Simulation summary

[optB88-vdW//r²SCAN+rVV10] amorphous Si3N4 with 4.3 NH2 and 4.3 NH per nm², reaction WF6 → WF5* + F* at a full inhibitor layer of acetylacetone (enol) (bound by Hacac + NH2* → C5H7O2* + NH3; 3.4 per nm²), less one molecule per cell,, 1.16 nm² cell (remark: not checked against measurements; an unconfirmed saddle; its edge-sharing tetrahedra may be unusually reactive; one patch of a glass that a learned potential made; the slab has a lower form): transition-state energy (relative to the separated reactants) = 1.07 eV, activation barrier (from the adsorbed state) = 1.67 eV, shift of the transition-state energy by the inhibitor (inhibited less uninhibited surface, each at its best site) = 1.54 eV
[r²SCAN+rVV10] short-circuited TaN(111)/GaN(0001)/TaN(111) capacitor with a wurtzite film and Ta-terminated electrodes, 8 cation planes thick, rock-salt TaN strained to fit the film, single domain, planes counted from the interface that the polarization points away from (remark: not checked against measurements; an interface reacted): mean cation Bader charge in cation plane 1 = 1.61 e, mean cation Bader charge in cation plane 2 = 1.61 e, mean cation Bader charge in cation plane 3 = 1.62 e, mean cation Bader charge in cation plane 4 = 1.62 e, mean cation Bader charge in cation plane 5 = 1.62 e, mean cation Bader charge in cation plane 6 = 1.62 e
[DD-RSH-CAM] 3R-indium monoselenide, arsenic interstitial (remark: a lower state may be missing; this method missed its lab check): transition level above valence band (+1/0) = 0.54 eV, transition level below conduction band (+1/0) = 0.90 eV, transition level above valence band (0/-1) = 0.95 eV, transition level below conduction band (0/-1) = 0.49 eV
[r²SCAN on r²SCAN+rVV10 geometries] AlN(10-10), with one F on each top Al and one H on each top N, Cl atom (bonded to Hf; one of 4 alike) of intact adsorbed HfCl4, surface coverage 1.08 nm⁻²: Bader charge of Cl (ground state) = -0.56 e, Bader charge of Cl (with the core hole, counting its charge) = 0.13 e, adsorbate's gain of Bader electrons with the core hole (which overstates the charge transfer) = 0.10, range of the initial-state Cl 2p3/2 shifts over the like atoms (highest less lowest) = 0.11 eV
[LC-ωPBE-D3(BJ)/SMD//B3LYP-D4] the aqueous cleavage of the Si-N bond of Si(OH)-NH at a corner of the cage Si4(NH)6, whose other corners bear H (a cluster model of silicon nitride) by F⁻, 3 further explicit waters, etchant at 1 mol/L, associative path (remark: this method missed its lab check): Gibbs energy of the reactant complex relative to the separated reactants (25 °C) = 17.1 kJ/mol, Gibbs energy of the first transition state relative to the separated reactants (Si-F forms, 25 °C) = 49.9 kJ/mol, Gibbs energy of the first intermediate relative to the separated reactants (adduct, 25 °C) = 36.5 kJ/mol, Gibbs energy of the second transition state relative to the separated reactants (H transfer, 25 °C) = 50.4 kJ/mol, Gibbs energy of the second intermediate relative to the separated reactants (adduct, 25 °C) = 45.6 kJ/mol, Gibbs energy of the third transition state relative to the separated reactants (Si-N breaks, 25 °C) = 52.7 kJ/mol
[ωB97M-V//ωB97X-D3(BJ)] the gas-phase dissociative ionization e⁻ + Mg(EtCp)2 → Mg(EtCp) + EtCp⁺ + 2 e⁻ (remark: not checked against measurements; a ground state's spin is unsure): thermochemical threshold energy at 0 K = 11.44 eV
[transition-state theory on HSE06-D3(BJ)//r²SCAN+rVV10] amorphous TiO2 film surface with an areal OH density of 4.1/nm², MoO2Cl2 adsorbed on a full inhibitor layer of butylphosphonic acid (bound by BuPO3H2 + OH* → PC4H10O3* + H2O; 3.4 per nm²), in-plane cell area 1.46 nm² (remark: not checked against measurements; one patch of a glass that a learned potential made; with estimated vibrations): Arrhenius activation energy of molecular desorption (400 °C) = 0.69 eV, log10 of the rate constant of molecular desorption in s⁻¹ (250 °C) = 11.2, log10 of the rate constant of molecular desorption in s⁻¹ (400 °C) = 12.7
[HSE06-D3(BJ)//r²SCAN+rVV10] otherwise clean 2×1 surface of fully strained Si0.5Ge0.5(001) on Si, in-plane strain −2.0%, reaction SiH2Cl* → SiHCl* + H* (decomposition of an adsorbed fragment; the group's H moves to a surface Si atom that is two bonds from its site, and its Si atom bonds to a surface Ge atom that is two bonds from its site) at the two atoms of one dimer (Si-SiH2Cl and Si-Cl), in-plane supercell area 2.36 nm² (remark: r2SCAN+rVV10 missed its lab check on barriers; a state with two lone dangling bonds may have a lower, spin-polarized form; one random arrangement of the alloy; the saddle may be that of another motion): activation barrier = 0.86 eV, reverse barrier = 1.08 eV